Calculated properties

Formula	Symmetry	Case	Theory	Total magnetic moment change ΔM upon vacancy formation [μB]
FeAlF<sub>5</sub>	No. 71	neutral vacancy on the Fe sublattice (V<sub>Fe</sub>)	r2SCAN+U	6